HfCrRuAl (F-43m), (110) surface, 15.4 Å film by AM05 -> net magnetic moment μ 0.8 μB per atom
AlZnFe2 (100) (I-4m2), 7.2 Å film by mBEEF -> net magnetic moment μ 1.3 μB per atom
MnFe2Ge (F-43m), (110) surface, 6.0 Å film by LDA -> net magnetic moment μ 1.7 μB per atom
NiTbMg (Cmcm) by r²SCAN -> net magnetic moment μ 2.1 μB per atom
PuBi (Fm-3m), (110) surface, 8.9 Å film by LDA (remark: not the ground state) -> net magnetic moment μ 2.6 μB per atom
AlNiCoRu, (100) film, about 7 Å thick, with Ir for the outermost Al by r²SCAN -> net magnetic moment μ 1.1 μB per atom
CrMnCoSi (F-43m), (110) surface, 7.9 Å film by TASK -> net magnetic moment μ 2.0 μB per atom
MnOF2 (P21/c), (010) surface, 4.9 Å film by r²SCAN -> net magnetic moment μ 1.0 μB per atom
NbIr, (101) film, about 9 Å thick, with V for the outermost Nb by PBEsol+SOC -> net magnetic moment μ 0.2 μB per atom
ZnCoRhMn (F-43m) by r²SCAN -> net magnetic moment μ 1.3 μB per atom
PrLiGe (P-62m) by MS0 -> net magnetic moment μ 0.7 μB per atom
FeIr2Rh (I4/mmm), (100) surface, 3.8 Å film by r²SCAN -> net magnetic moment μ 1.0 μB per atom
VNiO4 (110) (C2/c), 4.5 Å film by PBEsol+SOC -> net magnetic moment μ 0.1 μB per atom
CuPd2Fe, (100) film, about 8 Å thick ({110} on the underlying tetragonal axes), with Ag for the outermost Cu by r²SCAN -> net magnetic moment μ 1.0 μB per atom
Rh3Mn2Mg (P4/mmm) by HSE -> net magnetic moment μ 1.6 μB per atom
Ni3PtFe2Mn4 (110) (P4mm), 6.0 Å film by r²SCAN -> net magnetic moment μ 2.4 μB per atom